First-principles data

compound  space group  system  theory  remark  result
orthorhombic TaVO4(010) surface  Cmmm  6.7 Å thick film  PBE  -  work function φ 4.63 eV
monoclinic CoGe(100) surface  -  17.1 Å thick film  PBEsol  -  density of states within about 0.2 eV of the Fermi energy 0.676 states/eV per atom
rhombohedral Li2HCl  R-3m  -  r2SCAN  -  calculated direct gap E_g,dir 4.655 eV
trigonal In2SeS  P3m1  -  LDA  doubtful: the gap is so narrow that the bands may be inverted  CBM effective mass 0.06 m0
Cu2O  Pn-3m  (111) surface, 7.4 Å film  PBEsol+D3  -  surface energy σ 1.36 J m⁻²
Ti4PtAl7  Pmmm  -  PBE  -  lattice constant a 3.910 Å; b lattice parameter 3.960 Å; c 12.24 Å
monoclinic GaAl  Pm  -  PBEsol  -  lattice constant a 4.888 Å; b lattice parameter 3.015 Å; c 9.432 Å
orthorhombic HfZrO4(010) surface  Pmmn  3.6 Å thick film  HSE06@PBE  -  calculated E_g 5.50 eV
orthorhombic Fe4Pt5Ni7  Cmm2  iridium at the platinum position (Ir_Pt) (site 4 of 4), 20% Ir doping  AM05  -  density of states within about 0.4 eV of the Fermi energy 1.029 states/eV per atom; spin polarisation in the vicinity of the Fermi level -35.62 %; largest local spin magnetic moment μ_spin 3.011 μB
tetragonal Cs2RbI3  I4/mmm  neutral antisite rubidium on the cesium sublattice (Rb_Cs), supercell of 30 atoms  PBEsol  -  mean outward relaxation of the nearest neighbours around the defect -0.088 Å; maximum host-atom displacement 0.100 Å
rhombohedral InGaS3(11-20) surface  R3c  9.5 Å thick film  PBEsol+D3  -  electron affinity (EA) 5.29 eV
chalcopyrite ZnGeP2  I-42d  neutral P-on-Ge antisite, 32-atom cell, from the pure elements  PBE+D3(BJ)  doubtful: it includes the strain energy of another functional's geometry  defect formation energy 1.35 eV